Computed values

Calculations on BiLa3LuSb3 (#38) (+1.5% biaxial strain in the (001) plane, other dimensions held) with PBEsol yield a N(E) within ~0.2 eV of E_F of 0.148 states/eV per atom, a strain energy per atom of 5.739 meV/atom and an average in-plane normal stress (+ tensile, − compressive) of 1.901 GPa. With PBEsol, we obtain for Ag2CdCl4 (#12) an incompressibility of 27 GPa. Calculations on AlIr2Nb (#225) with PBEsol (remark: without LO-TO splitting) yield a top zone-centre optical mode of 276 cm^-1. With HSE06, we obtain for LiOsP2O6 (R3m) a calculated band-gap energy of 1.59 eV. Calculations on TiZr3Se6Te2 (P3m1) (at 4.5 GPa) with rev-vdW-DF2 yield a cell volume per atom of 22.9 A^3/atom. Calculations on CoCuIrNb (#216) with MACE-MPA-0 (machine-learned potential) yield a cell volume per atom of 14.0 A^3/atom. With PBEsol, we obtain for GaHf2Mn3 (#166) a N(E) within ~0.2 eV of E_F of 0.949 states/eV per atom. Calculations on LaCoNb2O7Br (P4/mmm) (+1.5% biaxial strain in the (001) plane, other dimensions held) with HSE06 yield a maximum local spin moment of 2.709 μ_B. With HSE06, we obtain for GdHO (#166) (+3% biaxial strain in the (0001) plane, other dimensions held) a hole effective mass m_h* harmonically averaged over directions of 0.817 m₀ and a maximum local spin moment of 6.849 μ_B. With r2SCAN, we obtain for HfNi8 (I4/mmm) a N(E) within ~0.2 eV of E_F of 0.940 states/eV per atom, a spin polarisation of the electronic states near the Fermi level of -67.76 % and a maximum local spin moment of 0.540 μ_B. Calculations on Mo2Ni3Ru3 (#187) with LDA yield a N(E) within ~0.2 eV of E_F of 0.809 states/eV per atom. With HSE06, we obtain for Mn3RuSi4Y2 (#115) a N(E) within ~0.2 eV of E_F of 0.331 states/eV per atom, a spin polarisation of the electronic states near the Fermi level of -32.38 % and a maximum local spin moment of 4.075 μ_B.